Calculated properties

Calculations on matlockite-type BrCaF with r2SCAN yield a crystallographic density D_x of 3.73 g/cm3 and an energy above the lowest-energy combination of other phases of -24 meV atom⁻¹.